Calculated properties

Crystal, System, Theory, Remark, Standard Gibbs energy difference (products − reactants) at 25 °C [kJ/mol]
"aqueous conversion of [Zr(C3H2O4)2(OH)(H2O)2]⁻ (pentagonal bipyramidal, singlet, ligand bound by 4 carboxyl O) to [Zr(C3H2O4)2(OH)(H2O)]⁻ (octahedral, singlet, ligand bound by 4 carboxyl O)", "balanced by liquid water; ligand, in any protonation state: malonate", ωB97M-V/SMD//B3LYP-D4 with no outer waters, not checked against measurements, -1.3
"aqueous conversion of [Sc(C2H4NO2)(OH)(H2O)4]⁺ (pentagonal bipyramidal, singlet, ligand bound by 1 amine N and 1 carboxyl O) to [Sc(C2H4NO2)(OH)(H2O)3]⁺ (octahedral, singlet, ligand bound by 1 amine N and 1 carboxyl O)", "balanced by liquid water; ligand, in any protonation state: glycinate", ωB97M-V/SMD//B3LYP-D4 with no outer waters, not checked against measurements, -3.4
"aqueous conversion of [Zr(C7H5O3)(OH)3(H2O)2] (distorted octahedral, singlet, ligand bound by 1 carboxyl O, protonated at phenolic O) to [Zr(C7H5O3)(OH)3(H2O)] (octahedral, singlet, ligand bound by 1 carboxyl O and 1 phenolic O, protonated at carboxyl O)", "balanced by liquid water; ligand, in any protonation state: salicylate", LC-ωPBE-D3(BJ)/SMD//B3LYP-D4 with no outer waters, not checked against measurements, 5.6
"the aqueous conversion of [Hg(C2H3O2)2(H2O)4] (octahedral, singlet, ligand bound by 2 carboxyl O) to [Hg(C2H3O2)2(H2O)3] (square pyramidal, singlet, ligand bound by 2 carboxyl O)", "balanced by liquid water; ligand, in any protonation state: acetate", ωB97M-V/SMD//B3LYP-D4 with 12 explicit outer waters and a learned potential's vibrations, not checked against measurements; unsure by about 10 kJ/mol, 3.0